First-principles data

1. C12H16N6Zn (Fddd): r2SCAN+rVV10 volume 9 Å³ per atom
2. monoclinic Ir1 Rh6 V2 (#12): DFT (r2SCAN) volume 14 Å³ per atom
3. tetragonal Br5 Cl1 Cs2 Nb1 (#107): r2SCAN+rVV10 volume 34 Å³ per atom
4. monoclinic F4 Li1 Tl1 Zn1 (#11): DFT (r2SCAN) volume 15 Å³ per atom
5. tetragonal Co2 Ni1 Pt9 (#123): DFT (r2SCAN) volume 14 Å³ per atom
6. Y2Zr24O51 (Pmm2): DFT (r2SCAN) volume 12 Å³ per atom
7. NaCu2MnBr6 (C2/c): r2SCAN+U+rVV10 volume 26 Å³ per atom
8. AgMnAuO4 (Imma): r2SCAN+U volume 13 Å³ per atom
9. tetragonal Ga12 Pd1 Sm2 (#125): DFT (r2SCAN) volume 19 Å³ per atom
10. monoclinic Ag1 Al2 Au6 (#12): DFT (r2SCAN) volume 19 Å³ per atom
11. Ca8Pt2Si (Cm): DFT (r2SCAN) volume 30 Å³ per atom
12. rhombohedral Ca1 Cl2 Hg1 (#166): r2SCAN+rVV10 volume 31 Å³ per atom
13. Cu9ZnGa2 (P4/mmm): DFT (r2SCAN) volume 12 Å³ per atom
14. triclinic C12H22Br2MgN10O6 (#2): r2SCAN+rVV10 volume 10 Å³ per atom
15. Pd7P2Te (I4/mmm): DFT (r2SCAN) volume 16 Å³ per atom
16. orthorhombic Fe3 Ge4 Mg2 (#69): DFT (r2SCAN) volume 16 Å³ per atom
17. monoclinic ordered CeBr2.5Cl0.5 (#6): r2SCAN+U volume 30 Å³ per atom
18. cubic Mg1 O6 Ra2 U1 (#225): DFT (r2SCAN) volume 15 Å³ per atom
19. Mg6GaSn (Amm2): DFT (r2SCAN) volume 22 Å³ per atom
20. NiMn5Br12 (C2/m): r2SCAN+U+rVV10 volume 26 Å³ per atom
21. monoclinic Dy1 Er1 Rb2 Se4 (#10): r2SCAN+rVV10 volume 30 Å³ per atom
22. rhombohedral S8 Yb1 Zr4 (#166): DFT (r2SCAN) volume 23 Å³ per atom
23. monoclinic Cu2 In1 Te3 (#9): r2SCAN+rVV10 volume 28 Å³ per atom
24. trigonal Cs2 Dy1 Er1 Se4 (#164): r2SCAN+rVV10 volume 31 Å³ per atom
25. trigonal Cd1 O6 Sb1 Ta1 (#163): DFT (r2SCAN) volume 13 Å³ per atom
26. monoclinic Bi1 La1 O4 (#15): DFT (r2SCAN) volume 15 Å³ per atom
27. tetragonal Cu1 Sc1 Zr2 (#139): DFT (r2SCAN) volume 20 Å³ per atom
28. monoclinic I6 K2 Na1 Rb3 (#12): r2SCAN+rVV10 volume 44 Å³ per atom
29. tetragonal Mn2 Nb1 Pt9 (#123): DFT (r2SCAN) volume 15 Å³ per atom
30. tetragonal Ba2 Cl1 H1 I2 (#115): r2SCAN+rVV10 volume 33 Å³ per atom
31. tetragonal In1 La2 Pt4 Sb3 (#115): DFT (r2SCAN) volume 23 Å³ per atom
32. triclinic K2 S1 Sb2 Se3 (#1): r2SCAN+rVV10 volume 31 Å³ per atom